According to PBEsol on r2SCAN+rVV10 geometries, a slab model of the orthorhombic Pca21 ZrO<sub>2</sub> (100) surface (free-standing, 6 cation layers) (polar axis c, 1×2 cell, bare, doped with 1 Ta for Zr and 1 N for O per 51 Å² cell, dopants in the second cation layer) (remark: not checked against measurements; the doped film is only metastable) has an incorporation energy of Ta from monoclinic TaON, with monoclinic ZrO<sub>2</sub> as by-product of 0.423 eV per Ta and a change in E<sub>vac</sub>(dopant side) − E<sub>vac</sub>(far side) due to doping of -0.07 eV.

At the LDA on r2SCAN+rVV10 geometries level, a slab model of the orthorhombic Pca21 Hf<sub>0.5</sub>Zr<sub>0.5</sub>O<sub>2</sub> (100) surface (free-standing, 6 cation layers) (polar axis c, Hf and Zr in alternate planes, 1×2 cell, bare, doped with 1 Ta for Hf and 1 N for O per 51 Å² cell, dopants in the second cation layer at the face with the lower vacuum level before doping) (remark: not checked against measurements; the doped film is only metastable) shows an incorporation energy of Ta from monoclinic TaON, with monoclinic HfO<sub>2</sub> as by-product of 0.491 eV per Ta and a change with doping in E<sub>vac</sub>(high) − E<sub>vac</sub>(low), with high and low denoting the faces as ranked before doping of 0.07 eV.

According to LDA on r2SCAN+rVV10 geometries, an unsupported 6-cation-layer HfO<sub>2</sub> (001) slab cleaved from the monoclinic P21/c phase (2×1 cell, bare, doped with 1 Ta for Hf and 1 N for O per 53 Å² cell, dopants in the second cation layer) (remark: not checked against measurements) has an incorporation energy of Ta from monoclinic TaON, with monoclinic HfO<sub>2</sub> as by-product of 0.470 eV per Ta and a change in E<sub>vac</sub>(dopant side) − E<sub>vac</sub>(far side) due to doping of -0.21 eV.